Hf₂SnSe₆, neutral Hf-on-Sn antisite defect (Hf_Sn) in a sheet, pure-element reservoirs, 36-atom supercell by r²SCAN -> formation energy -3.8 eV
NbTi3O8 in Immm, neutral Ti vacancy (site 2 of 2), 36-atom cell, from the pure elements by PBEsol -> formation energy 6.7 eV
(0 1 0) laurionite-type SrHOI surface, 10.5 Å thick film by HISS -> electron affinity 1.5 eV
SrYMg₄Pt₂ in No. 6 by r²SCAN -> lattice constant a 4.209 Å, lattice constant b 8.276 Å, lattice constant c 5.691 Å, density 5.983 g/cm³, mean distance to the nearest neighbour 2.816 Å, mean distance from Y to its 13 nearest neighbours 3.354 Å